First-principles data

## monoclinic VMoSi3Ge (Cm), +4.5% biaxial strain in the (100) plane
WC results
electronic DOS in a window of about ±0.2 eV centered on the Fermi energy: 0.388 states/eV per atom

## orthorhombic SrZn2AlSi (Imm2)
DFT-r2SCAN results
electronic DOS in a window of about ±0.2 eV centered on the Fermi energy: 0.211 states/eV per atom
orientationally averaged unscreened plasma frequency: 4.573 eV
direction-averaged resistivity scaling figure of merit (ρ0λ): 20.74 10⁻¹⁶ Ω m²

## orthorhombic RhPt2Cu (Pmmm)
DFT (LDA) results
electronic DOS in a window of about ±0.2 eV centered on the Fermi energy: 1.282 states/eV per atom
average Fermi velocity: 2.652 10⁵ m/s

## Ba3SnO (Pm-3m), on the lattice of Sr3SnO
DFT-PBEsol results
electronic DOS in a window of about ±0.2 eV centered on the Fermi energy: 0.227 states/eV per atom

## SnSi4C (Imm2), at 12 GPa
DFT-PBEsol results
electronic DOS in a window of about ±0.2 eV centered on the Fermi energy: 0.221 states/eV per atom

## Ni5SnSb (P4/mmm)
DFT-HSE06 results
electronic DOS in a window of about ±0.2 eV centered on the Fermi energy: 0.344 states/eV per atom

## cubic Cu2As (Fm-3m)
AM05 results
electronic DOS in a window of about ±0.2 eV centered on the Fermi energy: 0.379 states/eV per atom
average Fermi velocity: 8.229 10⁵ m/s

## La2B3C (Imm2)
DFT-PBEsol results
electronic DOS in a window of about ±0.2 eV centered on the Fermi energy: 0.378 states/eV per atom
polycrystalline shear modulus in the Voigt-Reuss-Hill approximation: 125.9 GPa
E_VRH: 295.8 GPa
Hill-averaged Poisson ratio: 0.174
longitudinal acoustic velocity (polycrystalline average): 6.672 km/s
polycrystalline transverse sound velocity: 4.190 km/s

## Y2PtAg (Fm-3m)
DFT-PBEsol results
electronic DOS in a window of about ±0.2 eV centered on the Fermi energy: 0.668 states/eV per atom
average Fermi velocity: 5.195 10⁵ m/s
polycrystalline shear modulus in the Voigt-Reuss-Hill approximation: 33.40 GPa
E_VRH: 90.09 GPa
elastic stiffness c11: 138.6 GPa
elastic stiffness c12: 79.50 GPa

## Hf4Mn (I4/m)
vdW-DF-cx results
electronic DOS in a window of about ±0.2 eV centered on the Fermi energy: 0.961 states/eV per atom

## PtNO2F6 (Cmmm), at 3 GPa
DFT-r2SCAN results
electronic DOS in a window of about ±0.2 eV centered on the Fermi energy: 0.511 states/eV per atom
spin polarization ratio near the Fermi energy: -93.66 %
largest atomic spin magnetic moment: 0.414 μB

## Hf2Te (I4/mmm), on the lattice of Ti2Te
DFT-PBEsol results
electronic DOS in a window of about ±0.2 eV centered on the Fermi energy: 0.633 states/eV per atom
average Fermi velocity: 5.577 10⁵ m/s
orientationally averaged unscreened plasma frequency: 5.664 eV
intraband plasma frequency ωp (E ∥ ab): 5.353 eV
unscreened plasma frequency along c: 6.241 eV
direction-averaged resistivity scaling figure of merit (ρ0λ): 9.643 10⁻¹⁶ Ω m²